At the SevenNet-0 (machine-learned potential) level, Zr5Ni3 (P4/mmm) shows a lowest optical phonon at the zone centre (negative if imaginary) of 38.59 cm⁻¹. According to vdW-DF3-opt1, Ba1 Cl1 Pb1 (No. 166) has a lowest optical phonon at the zone centre (negative if imaginary) of 56.90 cm⁻¹. According to PET-MAD-S 1.6 (machine-learned potential), Cd2 Hg1 Se1 Te2 (No. 44) has a lowest optical phonon at the zone centre (negative if imaginary) of 33.72 cm⁻¹. At the PBEsol level, ordered Al2Te0.5Se2.5 (No. 5) shows a lowest optical phonon at the zone centre (negative if imaginary) of 92.06 cm⁻¹, an onset of strong absorption (10 per μm) of 2.309 eV, a reflectance at 589 nm of 36.67 %, a refractive index at 589 nm of 4.054, an extinction coefficient at 589 nm of 0.253 and a refractive index at 193 nm of 1.816. At the r2SCAN+D3(BJ) level, C13H10N4S5 (No. 5) (at 2 GPa) shows a lowest optical phonon at the zone centre (negative if imaginary) of -35.37 cm⁻¹. According to MACE-MPA-0 (machine-learned potential), PtHg5 (P-62m) (remark: doubtful: it relaxed to a cell whose proportions differ from the given one's by over 8%) has a lowest optical phonon at the zone centre (negative if imaginary) of -29.97 cm⁻¹. According to PET-MAD-S 1.6 (machine-learned potential), Zr5Zn2Al (I4/mmm) has a lowest optical phonon at the zone centre (negative if imaginary) of 110.3 cm⁻¹. According to SevenNet-0 (machine-learned potential), Au1 F6 P1 (No. 15) (remark: doubtful: it relaxed to a cell whose proportions differ from the given one's by over 8%) has a lowest optical phonon at the zone centre (negative if imaginary) of 10.81 cm⁻¹.